Computed values

Calculations on an O atom (neighbours Ga at 1.86 Å (which has 4 O), In at 2.04 Å (5 O), In at 2.31 Å (5 O); 1.98 Å from the defect) at an O vacancy (charge +2; the missing O was bonded to 1 In and 2 Ga; nearest metals Ga at 2.2 Å, In at 2.2 Å, Ga at 2.8 Å, Zn at 3.0 Å and In at 3.1 Å) in amorphous In-Ga-Zn-O (In:Ga:Zn = 2:3:1) with LAK with a full core hole on r²SCAN geometries (remark: such values missed their lab check; a learned potential made the glass) yield an E_onset(with defect) − E_onset(without defect) for the same atom's O K-edge absorption of -0.54 eV and a shift in the center of gravity of the O K-edge absorption relative to the same atom without the defect of -0.18 eV.
With r²SCAN with a full core hole, we obtain for an O atom (neighbours In at 2.19 Å (which has 5 O), In at 2.25 Å (5 O), In at 2.29 Å (5 O), In at 2.32 Å (6 O); 1.68 Å from the defect) at an O vacancy (charge +2; the missing O was bonded to 4 In; nearest metals In at 2.0 Å, In at 2.3 Å, In at 2.5 Å, In at 2.6 Å and In at 3.1 Å) in amorphous In-Ga-Zn oxide (In:Ga:Zn = 4:1:1) (remark: such values missed their lab check; a learned potential made the glass; includes a lasting rearrangement of the glass) an E_onset(with defect) − E_onset(without defect) for the same atom's O K-edge absorption of -0.40 eV and a shift in the center of gravity of the O K-edge absorption relative to the same atom without the defect of -0.56 eV.
Calculations on an O atom (neighbours In at 2.13 Å (which has 4 O), In at 2.13 Å (5 O), Zn at 2.17 Å (4 O), In at 2.27 Å (5 O); 2.28 Å from the defect) at an O vacancy (charge +2; the missing O was bonded to 3 In and 1 Ga; nearest metals In at 2.4 Å, In at 2.6 Å, Ga at 2.7 Å, In at 3.0 Å and Zn at 3.6 Å) in low-density a-InGaZnO4 (ρ = 4.75 g/cm³) with LAK with a full core hole on r²SCAN geometries (remark: such values missed their lab check; a learned potential made the glass; the structure isn't a minimum in HSE06; includes a lasting rearrangement of the glass) yield an E_onset(with defect) − E_onset(without defect) for the same atom's O K-edge absorption of -0.33 eV and a shift in the center of gravity of the O K-edge absorption relative to the same atom without the defect of -0.43 eV.
With LAK with a full core hole on r²SCAN geometries, we obtain for an O atom (neighbours Ga at 1.84 Å (which has 4 O), Zn at 1.99 Å (4 O), In at 2.11 Å (6 O); 2.58 Å from the defect) at an O vacancy (charge 0; the missing O was bonded to 2 Ga and 1 Zn; nearest metals Ga at 1.5 Å, Ga at 1.6 Å, Zn at 2.2 Å, Zn at 3.6 Å and Zn at 3.6 Å) in amorphous In-Ga-Zn-O (In:Ga:Zn = 1:4:1) (remark: such values missed their lab check; a learned potential made the glass) an E_onset(with defect) − E_onset(without defect) for the same atom's O K-edge absorption of 0.10 eV and a shift in the center of gravity of the O K-edge absorption relative to the same atom without the defect of -0.14 eV.
Calculations on an O atom (of a hydroxyl; neighbours Ga at 1.87 Å (which has 4 O), Zn at 2.08 Å (4 O), Zn at 2.20 Å (4 O); H at 0.974 Å; 0.97 Å from the defect) at interstitial H (charge +1; as a hydroxyl; nearest metals Zn at 2.5 Å, Ga at 2.5 Å, Zn at 2.6 Å, Zn at 2.9 Å and Zn at 3.1 Å) in amorphous Ga-Zn oxide (Ga:Zn = 1:2) with LAK with a full core hole on r²SCAN geometries (remark: such values missed their lab check; a learned potential made the glass) yield an E_onset(with defect) − E_onset(without defect) for the same atom's O K-edge absorption of 1.85 eV and a shift in the center of gravity of the O K-edge absorption relative to the same atom without the defect of 0.98 eV.